{"formula": "vacuum-separated HfO₂ (001) slab containing 4 cation layers and constructed from the monoclinic structure (space group P21/c)", "case": "relaxed in-plane lattice parameters, as-cut surface areas, clean surfaces", "xc": "r2SCAN+rVV10", "remark": "not checked against measurements; the film left that phase as it relaxed, and what it became depends on the search; the k-mesh can miss a band edge", "ionisation energy (mean of both faces) [eV]": 8.52, "electron affinity (mean of both faces) [eV]": 3.34, "computed band gap (counting any surface states) [eV]": 5.2}
{"formula": "unsupported (011) nanosheet comprising 8 cationic layers of orthorhombic Pca21-Hf₀.₅Zr₀.₅O₂", "case": "polarization along c, alternating Hf and Zr planes, 1 Cl⁻ adsorbed on the positive surface and as many H⁺ on the negative surface per 37 Å² cell", "xc": "HSE06 on r2SCAN+rVV10 geometries", "remark": "not checked against measurements; sensitive to the arrangement of H; the k-mesh can miss a band edge", "ionisation energy (polarization's positive face) [eV]": 9.06, "ionisation energy (polarization's negative face) [eV]": 6.24, "electron affinity (polarization's positive face) [eV]": 4.25, "electron affinity (polarization's negative face) [eV]": 1.42, "computed band gap (counting any surface states) [eV]": 4.8}